Relaxed structures from a DFT study of an O vacancy near the interface of amorphous Al2O3 on monolayer MoS2

They can include metastable forms and reference structures, such as a clean host or a free molecule. Learned potentials proposed many of the starting structures, and made any amorphous part.

A periodic cell (Al60H8Mo16O93S32, charge +2), relaxed in r2SCAN+rVV10:
209
Lattice="12.6898 0 0 0 10.9897 0 0 0 19.6064" pbc="T T T"
S 0.42 1.742 1.543
S 3.634 1.742 1.476
S 6.803 1.744 1.479
S 9.966 1.742 1.489
S 2.038 4.5 1.476
S 5.219 4.49 1.474
S 8.386 4.491 1.477
S 11.555 4.494 1.47
S 0.451 7.245 1.464
S 3.637 7.232 1.468
S 6.802 7.238 1.485
S 9.96 7.245 1.478
S 2.052 9.982 1.493
S 5.226 9.985 1.479
S 8.384 9.983 1.485
S 11.526 9.983 1.499
Mo 2.047 0.835 3.039
Mo 5.215 0.829 3.036
Mo 8.38 0.825 3.042
Mo 3.631 3.575 3.031
Mo 6.801 3.575 3.038
Mo 9.974 3.584 3.038
Mo 2.042 6.333 3.026
Mo 5.215 6.315 3.036
Mo 8.386 6.318 3.037
Mo 11.558 6.327 3.021
Mo 0.439 9.065 3.031
Mo 3.643 9.057 3.03
Mo 6.805 9.069 3.045
Mo 11.54 0.817 3.061
Mo 0.446 3.594 3.051
Mo 9.962 9.068 3.053
S 0.451 1.75 4.606
S 3.632 1.744 4.588
S 6.795 1.746 4.601
S 9.964 1.755 4.597
S 2.046 4.507 4.589
S 5.212 4.485 4.596
S 8.386 4.489 4.601
S 11.554 4.519 4.586
S 0.453 7.237 4.588
S 3.629 7.233 4.592
S 6.799 7.232 4.6
S 9.975 7.231 4.596
S 2.039 9.969 4.556
S 5.213 9.986 4.596
S 8.381 9.986 4.612
S 11.554 9.973 4.613
H 1.936 10.687 6.593
H 8.342 7.034 6.789
H 8.828 1.611 6.97
H 3.158 2.29 7.313
O 11.379 3.502 7.308
O 2.201 2.631 7.354
O 2.201 10.93 7.494
O 8.524 6.912 7.732
O 10.526 9.123 7.745
O 12.26 0.639 7.843
O 9.329 1.557 7.786
O 4.708 2.085 7.816
O 11.655 6.532 7.764
O 0.71 8.888 7.916
O 6.703 4.574 7.976
O 3.937 4.862 8.046
Al 11.087 1.999 8.055
O 1.084 5.339 8.06
Al 12.02 4.821 8.193
Al 10.235 7.51 8.227
Al 1.236 1.344 8.258
Al 2.307 4.131 8.319
Al 0.729 7.128 8.328
O 2.722 7.599 8.343
Al 11.965 9.876 8.276
Al 5.316 3.639 8.376
O 4.556 9.959 8.402
Al 2.456 9.392 8.472
Al 7.133 6.093 8.595
O 5.636 7.172 8.572
Al 5.188 0.655 8.702
Al 3.981 6.472 8.764
O 6.844 1.157 9.188
O 0.419 2.728 9.274
Al 5.524 8.783 9.311
Al 8.617 1.485 9.453
O 2.259 1.117 9.702
O 10.628 1.962 9.804
O 11.595 4.745 9.936
O 10.104 7.144 9.933
O 2.699 3.799 10.004
O 0.229 7.289 10.06
O 12.011 9.929 10.092
O 9.309 0.026 10.237
O 5.35 3.497 10.211
O 6.847 9.424 10.22
O 7.548 6.173 10.33
O 2.135 9.654 10.259
O 4.822 0.596 10.512
Al 1.674 2.532 10.599
O 3.733 6.195 10.55
O 8.027 2.593 10.734
Al 11.784 3.076 10.691
Al 11.045 0.253 10.825
Al 11.548 6.324 10.786
O 4.642 8.63 10.833
Al 3.09 0.154 10.934
Al 6.23 1.944 10.885
Al 4.021 4.441 11.006
Al 0.556 8.823 10.957
Al 8.16 10.101 11.12
Al 8.908 7.072 11.302
O 12.414 1.204 11.443
Al 3.418 7.671 11.604
Al 5.59 10.007 11.699
O 0.573 3.329 11.84
Al 6.767 5.613 11.8
O 9.078 8.777 11.82
O 7.006 0.259 11.995
O 2.504 1.615 12.13
O 10.58 3.478 12.091
Al 8.844 3.148 12.156
O 10.236 6.227 12.159
O 1.779 7.985 12.172
O 5.209 5.052 12.413
O 12.59 5.74 12.366
O 12.081 8.423 12.441
O 3.873 10.343 12.417
O 2.958 4.184 12.499
O 10.568 10.728 12.594
O 5.752 2.323 12.666
O 7.606 4.299 12.704
Al 0.706 1.637 12.845
O 7.707 6.773 12.752
Al 10.465 8.97 12.926
Al 1.046 4.478 13.148
Al 10.964 4.92 13.119
O 6.279 9.093 13.128
O 8.775 1.813 13.303
Al 0.572 7.188 13.251
O 4.096 7.238 13.292
Al 3.652 5.524 13.544
Al 7.019 1.241 13.639
Al 3.189 2.706 13.6
Al 10.258 1.015 13.733
O 1.347 0.038 13.795
Al 6.061 3.81 13.758
Al 3.103 10.841 13.86
O 1.901 5.866 14.02
O 11.964 1.567 14.096
Al 8.075 5.703 14.103
Al 5.007 8.491 14.133
O 1.464 2.879 14.151
O 9.578 4.71 14.274
O 12.193 4.396 14.391
O 9.627 8.567 14.508
O 3.751 1.325 14.619
O 4.205 4.113 14.623
O 6.515 5.231 14.835
Al 7.588 9.136 14.758
O 7.038 10.887 14.823
O 6.766 2.581 14.864
O 12.404 7.128 14.861
O 3.801 9.603 14.938
Al 0.101 0.174 15
O 9.956 0.37 15.299
Al 12.566 2.85 15.403
O 6.118 8.245 15.472
O 12.01 9.77 15.523
O 8.379 6.54 15.704
Al 12.536 5.583 15.904
Al 9.972 7.168 15.895
Al 9.829 4.272 15.992
O 10.794 2.801 16.237
Al 10.181 9.793 16.22
O 0.559 1.32 16.257
Al 12.586 8.243 16.31
Al 4.134 1.351 16.369
Al 4.341 4.295 16.42
O 10.818 5.654 16.402
O 8.348 9.576 16.429
O 1.655 8.661 16.465
Al 6.992 2.684 16.628
O 0.572 4.058 16.563
Al 7.089 5.427 16.604
Al 3.168 9.469 16.561
Al 7.135 10.952 16.67
Al 9.887 1.373 16.758
O 3.367 2.866 16.835
O 8.292 4.053 16.768
O 5.764 1.229 16.899
O 10.843 8.249 16.939
O 3.014 0.148 17.146
O 8.183 1.399 17.135
O 5.877 4.032 17.091
O 3.026 5.329 17.149
Al 2.34 7.016 17.091
O 0.625 6.638 17.166
Al 5.748 8.013 17.191
O 3.9 8 17.269
Al 2.01 3.817 17.45
O 10.534 0.009 17.679
Al 1.435 0.853 17.689
O 6.42 6.57 17.711
O 6.052 9.726 17.711
H 11.397 10.88 18.128
O 0.427 10.68 18.448
H 5.706 10.074 18.545
O 1.597 2.446 18.555
H 0.675 10.188 19.235
H 1.019 2.492 19.344

A periodic cell (Al60H8Mo16O93S32, charge +2), relaxed in r2SCAN+rVV10:
209
Lattice="12.6898 0 0 0 10.9897 0 0 0 19.6064" pbc="T T T"
S 3.604 1.688 1.497
S 6.771 1.689 1.497
S 9.937 1.688 1.507
S 2.005 4.444 1.495
S 5.188 4.434 1.49
S 8.354 4.438 1.493
S 11.525 4.441 1.488
S 0.421 7.194 1.482
S 3.603 7.179 1.48
S 6.772 7.185 1.5
S 9.929 7.194 1.498
S 2.025 9.93 1.519
S 5.194 9.933 1.497
S 8.354 9.93 1.504
S 11.491 9.931 1.523
S 0.39 1.695 1.568
Mo 3.6 3.522 3.05
Mo 2.011 6.279 3.042
Mo 5.184 6.261 3.049
Mo 11.526 6.275 3.039
Mo 3.613 9.004 3.049
Mo 2.017 0.784 3.061
Mo 5.185 0.775 3.055
Mo 8.349 0.772 3.059
Mo 11.51 0.766 3.082
Mo 0.415 3.544 3.073
Mo 6.77 3.521 3.054
Mo 9.943 3.532 3.054
Mo 8.354 6.265 3.054
Mo 0.408 9.014 3.052
Mo 6.773 9.016 3.061
Mo 9.93 9.016 3.076
S 0.421 1.7 4.629
S 3.604 1.692 4.608
S 6.765 1.693 4.619
S 9.931 1.704 4.613
S 5.183 4.433 4.612
S 8.355 4.436 4.617
S 2.016 4.456 4.609
S 11.52 4.468 4.604
S 0.423 7.184 4.606
S 3.599 7.178 4.607
S 6.766 7.178 4.615
S 9.943 7.177 4.614
S 2.009 9.916 4.579
S 5.183 9.932 4.615
S 8.347 9.934 4.631
S 11.524 9.922 4.634
H 1.997 10.677 6.606
H 8.402 6.954 6.811
H 8.9 1.632 6.97
H 3.212 2.276 7.334
O 11.438 3.485 7.313
O 2.253 2.611 7.375
O 2.261 10.909 7.51
O 10.58 9.1 7.735
O 12.317 0.626 7.844
O 9.391 1.555 7.79
O 4.759 2.065 7.818
O 11.694 6.509 7.775
O 8.577 6.876 7.76
O 0.758 8.863 7.91
O 6.753 4.553 8.021
Al 11.149 1.988 8.075
O 3.976 4.828 8.069
O 1.129 5.318 8.076
Al 12.065 4.801 8.209
Al 10.281 7.497 8.246
Al 1.29 1.326 8.276
Al 0.77 7.104 8.332
O 2.776 7.572 8.345
Al 12.014 9.861 8.269
Al 5.36 3.615 8.398
Al 2.341 4.101 8.362
O 4.647 9.936 8.387
Al 2.5 9.359 8.469
Al 7.191 6.069 8.644
O 5.696 7.145 8.576
Al 5.252 0.632 8.694
Al 4.04 6.445 8.767
O 6.898 1.141 9.183
O 0.472 2.716 9.289
Al 5.604 8.76 9.305
Al 8.664 1.466 9.448
O 2.307 1.098 9.722
O 10.681 1.953 9.822
O 11.632 4.726 9.947
O 2.735 3.768 10.045
O 10.144 7.154 9.954
O 0.265 7.272 10.057
O 12.065 9.931 10.078
O 9.363 0 10.2
O 5.384 3.459 10.229
O 6.924 9.393 10.24
O 2.191 9.63 10.249
O 7.595 6.19 10.382
O 4.885 0.565 10.508
Al 1.709 2.492 10.641
O 3.792 6.161 10.551
O 8.073 2.592 10.716
Al 11.834 3.063 10.717
Al 11.092 0.25 10.824
Al 11.577 6.311 10.792
O 4.701 8.604 10.812
Al 3.152 0.125 10.924
Al 6.289 1.924 10.89
Al 0.588 8.817 10.939
Al 4.069 4.412 11.031
Al 8.25 10.083 11.139
O 12.479 1.194 11.437
Al 8.974 7.098 11.358
Al 3.463 7.647 11.571
Al 5.663 9.992 11.67
O 0.62 3.304 11.876
Al 6.821 5.632 11.854
O 9.174 8.791 11.888
O 7.072 0.242 11.992
Al 8.886 3.146 12.137
O 10.628 3.463 12.123
O 1.825 7.963 12.141
O 2.575 1.589 12.167
O 10.277 6.183 12.157
O 5.264 5.027 12.446
O 12.64 5.709 12.358
O 12.116 8.415 12.407
O 3.939 10.3 12.398
O 3.004 4.173 12.534
O 10.582 10.78 12.566
O 5.83 2.306 12.677
O 7.676 4.306 12.73
O 7.756 6.784 12.819
Al 0.709 1.599 12.896
Al 11.004 4.911 13.143
O 6.302 9.076 13.117
Al 10.572 9.056 13.058
Al 1.089 4.456 13.172
Al 0.605 7.174 13.183
O 8.814 1.826 13.282
O 4.117 7.217 13.262
Al 7.086 1.228 13.644
Al 3.216 2.695 13.637
Al 3.694 5.51 13.573
O 1.369 0.034 13.738
Al 10.316 1.047 13.741
Al 6.134 3.784 13.767
Al 3.12 10.871 13.784
O 12.004 1.551 14.144
O 1.931 5.85 14.058
Al 4.966 8.522 14.073
O 1.503 2.867 14.193
Al 8.116 5.705 14.164
O 9.645 4.774 14.346
O 12.241 4.393 14.416
O 9.502 8.528 14.516
O 3.791 1.294 14.628
O 4.226 4.108 14.681
Al 7.544 9.114 14.705
O 12.398 7.124 14.761
O 7.013 10.869 14.82
O 6.826 2.56 14.889
O 6.558 5.194 14.861
O 3.721 9.58 14.88
O 11.692 9.748 14.989
Al 0.264 10.94 15.089
O 9.789 0.437 15.266
Al 12.591 2.807 15.426
O 6.051 8.24 15.427
Al 12.619 5.626 15.837
O 8.372 6.507 15.833
Al 9.951 7.179 15.95
Al 12.517 8.381 16.04
Al 9.886 4.315 16.065
O 1.195 9.53 16.102
Al 10.083 9.821 16.07
O 0.571 1.262 16.28
O 10.829 2.82 16.284
Al 4.161 1.254 16.382
O 10.911 5.711 16.447
Al 2.902 9.506 16.411
O 8.297 9.54 16.43
Al 4.389 4.18 16.477
O 0.627 4.106 16.594
Al 7.06 5.392 16.635
Al 9.889 1.386 16.745
Al 7.045 2.644 16.655
Al 7.134 10.926 16.669
O 3.391 2.763 16.84
O 8.331 4.049 16.814
O 10.896 8.342 16.838
O 5.79 1.191 16.911
O 0.842 6.923 16.929
O 5.924 3.956 17.147
Al 5.623 8.033 17.108
O 3.047 0.096 17.204
O 8.198 1.364 17.204
O 3.635 8.05 17.155
Al 2.493 6.745 17.283
O 3.097 5.142 17.368
Al 2.022 3.653 17.479
O 10.615 10.973 17.523
O 6.12 6.51 17.601
Al 1.427 0.738 17.709
O 5.982 9.681 17.698
H 11.39 10.808 18.096
H 5.583 10.059 18.493
O 1.593 2.331 18.583
O 0.379 10.69 18.579
H 0.624 10.152 19.334
H 1.004 2.37 19.367

A periodic cell (Al60H8Mo16O93S32), relaxed in r2SCAN+rVV10:
209
Lattice="12.6898 0 0 0 10.9897 0 0 0 19.6064" pbc="T T T"
S 3.58 1.691 1.509
S 6.745 1.692 1.511
S 9.912 1.69 1.518
S 1.98 4.439 1.518
S 5.161 4.437 1.508
S 8.328 4.44 1.508
S 11.506 4.439 1.502
S 0.401 7.189 1.489
S 3.586 7.18 1.504
S 6.745 7.186 1.517
S 9.906 7.196 1.507
S 2.008 9.925 1.522
S 5.167 9.931 1.515
S 8.328 9.933 1.516
S 11.473 9.934 1.524
S 0.37 1.7 1.581
Mo 11.504 6.278 3.048
Mo 1.993 0.78 3.068
Mo 5.161 0.776 3.07
Mo 8.325 0.774 3.072
Mo 11.488 0.767 3.089
Mo 0.394 3.543 3.094
Mo 3.575 3.522 3.069
Mo 6.744 3.523 3.071
Mo 9.919 3.533 3.066
Mo 1.99 6.277 3.057
Mo 5.16 6.262 3.073
Mo 8.331 6.268 3.067
Mo 0.387 9.014 3.052
Mo 3.589 9.004 3.07
Mo 6.75 9.018 3.077
Mo 9.909 9.02 3.082
S 0.399 1.695 4.64
S 3.577 1.688 4.62
S 6.742 1.693 4.633
S 9.908 1.703 4.626
S 5.158 4.431 4.633
S 8.332 4.438 4.631
S 1.993 4.457 4.63
S 11.495 4.473 4.614
S 0.4 7.188 4.612
S 3.573 7.177 4.63
S 6.746 7.182 4.632
S 9.923 7.183 4.622
S 1.978 9.913 4.583
S 5.161 9.935 4.633
S 8.328 9.937 4.643
S 11.505 9.924 4.636
H 1.95 10.636 6.588
H 8.335 6.98 6.776
H 9.042 2.024 7.081
H 3.216 2.333 7.313
O 11.39 3.517 7.325
O 2.244 2.641 7.356
O 2.282 10.909 7.457
O 11.655 6.586 7.691
O 8.522 6.893 7.722
O 10.553 9.149 7.652
O 12.35 0.648 7.829
O 4.717 2.045 7.778
O 9.452 1.659 7.871
O 0.759 8.9 7.853
O 6.649 4.557 8.011
O 3.859 4.791 8.111
Al 12.011 4.897 8.119
O 1.079 5.347 8.059
Al 1.342 1.319 8.23
Al 11.25 2.036 8.172
Al 10.235 7.556 8.191
Al 12.002 9.877 8.218
Al 0.781 7.149 8.299
O 2.736 7.575 8.321
Al 5.254 3.608 8.412
O 4.551 9.896 8.434
Al 2.204 4.06 8.481
Al 2.53 9.38 8.469
Al 7.127 6.073 8.617
O 5.623 7.136 8.585
Al 5.164 0.618 8.694
Al 3.965 6.415 8.778
O 6.832 1.085 9.121
O 0.504 2.771 9.216
Al 8.545 1.414 9.404
Al 5.533 8.73 9.371
O 2.366 1.115 9.665
O 10.881 1.937 9.935
O 11.58 4.84 9.855
O 10.112 7.229 9.899
O 0.25 7.319 10.006
O 12.022 9.906 10.005
O 9.368 0.05 10.168
O 5.264 3.397 10.209
O 2.634 3.771 10.17
O 6.895 9.361 10.24
O 2.166 9.66 10.233
O 7.604 6.19 10.321
O 4.863 0.554 10.503
O 3.717 6.159 10.536
O 8.025 2.58 10.649
Al 1.628 2.393 10.661
Al 11.793 3.285 10.679
Al 11.224 0.293 10.815
Al 11.541 6.413 10.755
Al 3.131 0.151 10.95
Al 6.206 1.93 10.883
O 4.661 8.563 10.891
Al 0.59 8.859 10.907
Al 4.003 4.452 11.137
Al 8.236 10.115 11.09
Al 8.94 7.149 11.319
O 0.16 0.92 11.4
Al 3.44 7.551 11.652
Al 5.636 9.959 11.742
O 0.504 3.25 11.847
Al 6.847 5.608 11.801
O 9.171 8.843 11.844
O 7.057 0.206 11.99
O 10.571 3.539 12.034
Al 8.851 3.133 12.075
O 10.252 6.239 12.107
O 1.777 7.94 12.145
O 2.616 1.674 12.154
O 5.328 4.967 12.318
O 12.586 5.71 12.258
O 12.065 8.43 12.322
O 3.915 10.345 12.408
O 10.645 10.84 12.506
O 5.859 2.301 12.651
O 7.725 4.324 12.697
O 2.896 4.384 12.669
O 7.754 6.807 12.744
Al 0.771 1.545 12.921
Al 10.555 9.12 13.016
Al 1.029 4.438 13.102
Al 10.964 4.946 13.098
Al 0.474 7.181 13.137
O 8.831 1.815 13.218
O 6.232 9.043 13.177
O 4.038 7.136 13.331
Al 7.087 1.265 13.632
Al 10.33 1.06 13.719
Al 3.227 2.738 13.651
Al 6.075 3.843 13.74
O 1.433 0.037 13.805
Al 3.172 10.838 13.858
O 12.017 1.553 14.096
Al 3.421 5.617 14.102
Al 8.139 5.741 14.107
O 1.488 2.86 14.156
O 1.572 5.886 14.16
Al 4.952 8.401 14.167
O 12.201 4.354 14.318
O 9.662 4.805 14.32
O 9.491 8.662 14.47
O 3.793 1.298 14.635
O 4.308 3.956 14.587
O 12.108 7.155 14.677
O 6.873 2.625 14.842
O 6.588 5.274 14.808
Al 7.538 9.153 14.756
O 6.991 10.912 14.81
O 3.7 9.516 14.918
O 11.739 9.758 14.941
Al 0.283 10.956 15.116
O 9.804 0.442 15.232
Al 12.596 2.831 15.392
O 6.087 8.25 15.49
Al 0.062 5.641 15.67
O 8.496 6.573 15.728
Al 10.153 7.136 15.779
Al 12.573 8.372 16.001
Al 10.078 9.81 16.038
Al 9.912 4.359 16.051
O 10.818 2.832 16.239
O 1.181 9.62 16.221
O 0.537 1.298 16.274
Al 4.139 1.394 16.384
Al 4.295 4.413 16.445
O 11.028 5.675 16.418
O 8.293 9.627 16.442
O 0.671 4.116 16.509
Al 2.923 9.515 16.494
Al 7.015 2.759 16.607
Al 7.091 5.502 16.586
O 1.025 6.973 16.612
Al 7.117 0.021 16.657
Al 9.873 1.409 16.697
O 3.346 2.894 16.798
O 8.336 4.135 16.793
Al 2.783 6.589 16.759
O 10.933 8.351 16.791
O 5.777 1.297 16.902
O 5.883 4.095 17.047
O 3.063 0.168 17.205
O 8.187 1.454 17.159
O 3.708 8.107 17.235
Al 5.627 8.082 17.177
O 10.608 0.015 17.499
Al 1.999 3.742 17.558
Al 1.418 0.767 17.682
O 6.347 6.646 17.681
O 5.998 9.782 17.702
O 3.013 5.16 17.78
H 11.383 10.889 18.078
H 5.461 10.229 18.366
O 1.551 2.349 18.578
O 0.4 10.829 18.722
H 0.55 9.906 18.929
H 0.978 2.357 19.37

A periodic cell (Al60H8Mo16O93S32, charge +1, net moment 1 μB), relaxed in r2SCAN+rVV10:
209
Lattice="12.6898 0 0 0 10.9897 0 0 0 19.6064" pbc="T T T"
S 3.592 1.705 1.505
S 6.759 1.705 1.509
S 9.923 1.703 1.518
S 1.993 4.455 1.51
S 5.175 4.45 1.505
S 8.341 4.452 1.508
S 11.514 4.454 1.501
S 0.409 7.203 1.489
S 3.599 7.192 1.498
S 6.759 7.198 1.515
S 9.917 7.209 1.509
S 2.016 9.94 1.521
S 5.182 9.945 1.508
S 8.341 9.946 1.516
S 11.478 9.947 1.528
S 0.377 1.712 1.578
Mo 11.515 6.29 3.05
Mo 2.005 0.796 3.065
Mo 5.173 0.789 3.065
Mo 8.336 0.787 3.072
Mo 11.498 0.781 3.091
Mo 3.588 3.536 3.063
Mo 6.757 3.535 3.069
Mo 9.931 3.545 3.067
Mo 0.405 3.557 3.087
Mo 2.001 6.293 3.053
Mo 5.173 6.276 3.068
Mo 8.343 6.28 3.068
Mo 0.395 9.026 3.053
Mo 3.602 9.016 3.06
Mo 6.762 9.031 3.074
Mo 9.919 9.032 3.085
S 0.411 1.711 4.637
S 3.59 1.703 4.615
S 6.752 1.705 4.631
S 9.918 1.716 4.628
S 5.169 4.445 4.628
S 8.343 4.45 4.631
S 2.005 4.471 4.623
S 11.509 4.483 4.614
S 0.412 7.2 4.612
S 3.585 7.192 4.623
S 6.757 7.195 4.63
S 9.933 7.194 4.625
S 1.992 9.927 4.575
S 5.171 9.948 4.627
S 8.337 9.949 4.643
S 11.515 9.936 4.64
H 1.992 10.643 6.561
H 8.347 6.969 6.8
H 9.079 2.007 7.082
H 3.218 2.327 7.313
O 2.246 2.636 7.347
O 11.383 3.532 7.333
O 2.294 10.906 7.445
O 11.658 6.591 7.718
O 8.532 6.893 7.748
O 10.548 9.147 7.668
O 12.349 0.641 7.827
O 4.729 2.062 7.797
O 9.483 1.657 7.882
O 0.759 8.898 7.858
O 6.686 4.558 8.028
O 3.891 4.804 8.108
Al 12.01 4.899 8.136
O 1.084 5.347 8.055
Al 1.339 1.308 8.212
Al 11.285 2.055 8.2
Al 10.236 7.558 8.216
Al 11.998 9.878 8.215
Al 0.772 7.147 8.3
O 2.749 7.578 8.318
Al 5.289 3.618 8.409
Al 2.236 4.078 8.427
Al 2.521 9.377 8.448
O 4.601 9.919 8.397
Al 7.146 6.074 8.64
O 5.648 7.141 8.57
Al 5.199 0.63 8.685
Al 3.989 6.433 8.767
O 6.856 1.12 9.145
O 0.45 2.734 9.209
Al 5.579 8.752 9.319
Al 8.589 1.438 9.422
O 2.349 1.101 9.656
O 11.586 4.847 9.88
O 10.099 7.227 9.928
O 10.841 1.949 9.961
O 0.256 7.315 10.014
O 12.024 9.903 10.008
O 2.622 3.737 10.11
O 9.381 0.043 10.178
O 5.303 3.438 10.228
O 6.92 9.383 10.228
O 2.186 9.644 10.22
O 7.565 6.202 10.368
O 4.871 0.562 10.499
O 3.731 6.158 10.537
Al 1.593 2.374 10.637
O 8.041 2.594 10.675
Al 11.772 3.288 10.701
Al 11.208 0.285 10.817
Al 11.545 6.425 10.777
O 4.692 8.584 10.828
Al 3.135 0.142 10.926
Al 6.237 1.926 10.884
Al 0.585 8.861 10.902
Al 3.986 4.414 11.058
Al 8.255 10.115 11.103
O 0.137 0.924 11.393
Al 8.931 7.146 11.351
Al 3.441 7.629 11.581
Al 5.651 9.976 11.692
Al 6.782 5.639 11.843
O 0.505 3.246 11.853
O 9.16 8.838 11.889
O 7.063 0.234 11.978
Al 8.846 3.158 12.103
O 10.568 3.558 12.069
O 10.255 6.252 12.139
O 1.796 7.972 12.123
O 2.601 1.621 12.152
O 12.608 5.704 12.286
O 12.082 8.408 12.329
O 5.233 5.015 12.423
O 3.922 10.31 12.387
O 10.637 10.822 12.519
O 2.925 4.243 12.571
O 5.832 2.304 12.662
O 7.656 4.32 12.706
O 7.728 6.802 12.793
Al 0.753 1.535 12.911
Al 10.581 9.095 13.045
Al 1.047 4.43 13.118
Al 10.972 4.968 13.124
Al 0.553 7.169 13.134
O 6.263 9.068 13.139
O 8.82 1.832 13.241
O 4.075 7.206 13.257
Al 7.083 1.243 13.631
Al 3.213 2.699 13.631
Al 10.318 1.054 13.717
Al 3.608 5.54 13.718
O 1.415 0.028 13.793
Al 6.091 3.802 13.759
Al 3.155 10.848 13.812
O 12.003 1.554 14.093
Al 8.1 5.725 14.142
O 1.79 5.859 14.065
Al 4.956 8.467 14.115
O 1.486 2.85 14.158
O 9.632 4.798 14.323
O 12.217 4.378 14.352
O 9.496 8.57 14.494
O 3.801 1.29 14.62
O 4.24 4.018 14.632
O 12.252 7.12 14.673
Al 7.537 9.129 14.719
O 6.548 5.225 14.839
O 7.005 10.887 14.807
O 6.844 2.585 14.862
O 3.715 9.553 14.899
O 11.707 9.735 14.918
Al 0.275 10.919 15.105
O 9.793 0.426 15.228
Al 12.585 2.806 15.388
O 6.07 8.239 15.449
Al 12.664 5.619 15.744
O 8.408 6.528 15.79
Al 10.019 7.157 15.868
Al 9.882 4.329 16.045
Al 12.55 8.344 15.985
Al 10.083 9.804 16.037
O 1.179 9.554 16.133
O 10.809 2.818 16.235
O 0.532 1.267 16.269
Al 4.145 1.305 16.377
O 10.952 5.691 16.416
Al 2.902 9.51 16.45
O 8.298 9.575 16.424
O 0.634 4.093 16.533
Al 4.331 4.266 16.464
Al 7.025 2.686 16.628
Al 7.058 5.436 16.617
Al 9.878 1.383 16.703
O 0.959 6.917 16.694
Al 7.123 10.953 16.658
O 3.351 2.8 16.811
O 8.321 4.082 16.799
Al 2.69 6.646 16.773
O 10.925 8.336 16.791
O 5.779 1.23 16.9
O 5.893 4.006 17.093
Al 5.605 8.049 17.132
O 3.036 0.128 17.2
O 8.192 1.396 17.171
O 3.673 8.091 17.187
Al 1.996 3.688 17.508
O 3.064 5.119 17.541
O 10.619 10.974 17.481
O 6.226 6.574 17.647
Al 1.409 0.76 17.692
O 5.996 9.721 17.691
H 11.387 10.82 18.067
H 5.531 10.133 18.43
O 1.557 2.343 18.58
O 0.364 10.76 18.623
H 0.635 10.059 19.219
H 0.975 2.364 19.367
